cesium gallium antimonide (Cs$_2$GaSb$_2$) (space group Pnma)
functional: r2SCAN+rVV10
highest phonon frequency: 251 cm-1
highest longitudinal phonon frequency at gamma: 251 cm-1
mean phonon frequency: 90 cm-1
Debye temperature of the mean phonon frequency: 173 K
widest phonon gap: 71 cm-1
zero point energy: 16.7 meV/atom

Li$_2$WO$_4$-I
functional: r²SCAN
highest phonon frequency: 958 cm-1
mean phonon frequency: 407 cm-1
Debye temperature of the mean phonon frequency: 780 K
widest phonon gap: 289 cm-1
zero point energy: 75.6 meV/atom
isochoric specific heat at 298 K: 0.480 J/(g K)
experiment: Debye temperature = 172 K (effective value from 183W recoil-free fraction, anhydrous, Mössbauer recoil-free fraction)